OFR2 predicts that Au_Ni in rhombohedral Cu1 Ga1 La1 Ni1 in R3m (site fraction 1/8) (remark: doubtful: it includes the strain energy of another functional's geometry) has a substitution energy of -0.13 eV.
PET-OMat-S (machine-learned potential) gives Ag substituting for Ni in BaNiGa2 in Cmcm (1 in 8) a substitution energy of 0.38 eV.
OFR2 predicts that Sn substituting for Si in Ir2Si in Pnma (1 in 8) (remark: doubtful: it includes the strain energy of another functional's geometry) has a substitution energy of 2.12 eV.
r2SCAN+SOC gives Li_Ir in A15 V₃Ir (site fraction 1/8) a substitution energy of 4.18 eV.